PdNi3 (R-3m), (11-20) surface, 6.4 Å film; PBEsol; electronic density of states near the Fermi level (within about 0.2 eV): 1.711 states/eV per atom; spin polarisation near the Fermi level: -75.90 %; largest single-site spin moment (m_max): 0.834 μ_B
AgPt6Zr (P4/mmm); BEEF-vdW; elastic constant C33: 248.9 GPa; elastic constant C44: 82.49 GPa; Poisson's ratio from the Hill-averaged bulk and shear moduli: 0.335
PdSn4 (C2/m), Pb substituting for Sn (site 3 of 3), 1 in 24; vdW-DF3-opt2 (remark: doubtful: it includes the strain energy of another functional's geometry); substitutional energy: 0.19 eV
Al4ZnCu3La2 (P-4m2); HISS; electronic density of states near the Fermi level (within about 0.4 eV): 0.435 states/eV per atom
K2NaIrCl6 (I4/m), neutral H interstitial, 30-atom cell; r²SCAN; M_tot per cell: 1 μ_B
Rh2ScSi (I4/mmm), neutral Sc(Rh) defect, 32-atom simulation cell, with respect to the elemental phases; r²SCAN; formation energy E_f: 1.78 eV
CsKNa2Te2 (P-3m1); PBEsol; direction-averaged hole mass mh (harmonic mean): 0.605 m0; Voigt–Reuss–Hill shear modulus: 10.69 GPa; Hill Young's modulus EH: 26.14 GPa; elastic constant C11: 36.99 GPa; elastic constant C12: 10.94 GPa
Ag2CdSnSe4 (I-42m); LDA; computed energy gap between occupied and unoccupied states: 0.000 eV
Zn2CdSTe2 (I-4m2), (100) surface plane, 8.4 Å thick; HISS; electron affinity (EA): 3.52 eV
Zr4C2SbS (P-6m2), (11-20) surface, 5.1 Å film; PBEsol; surface energy γ: 2.15 J/m2
D022 NbAl3 (I4/mmm), Bi substituting for Nb, 1 in 9; OFR2 (remark: doubtful: it includes the strain energy of another functional's geometry); substitutional energy: 5.73 eV
BiFePb2O6 (C2/m); PET-OMat-S (machine-learned potential) (remark: not the ground state; without LO-TO splitting); highest-frequency Γ mode without LO–TO splitting: 557 cm-1
Co2FeMn (I-4m2), neutral V(Mn) defect, 32-atom host supercell; HSE06; largest single-site spin moment (m_max): 3.698 μ_B
Ir7SbSi10 (P1), distant pair; PBEsol (remark: doubtful: the reference from which the result counts may be unsound); pairwise interaction energy ΔE_int (positive = repulsive): -0.421 eV
W2FeLiO8 (C2/c), Sn(Fe) defect, 1 out of 4; PBEsol+DMFT (remark: not the ground state); highest long-lived on-site d-electron moment in the paramagnetic (PM) phase: 4.717 μ_B; maximum short-time (τ = 0) d-shell moment: 4.746 μ_B
NpBr3 (neptunium tribromide) (P63/m), (0001) surface plane, 8.7 Å thick; LDA+U; largest single-site spin moment (m_max): 4.032 μ_B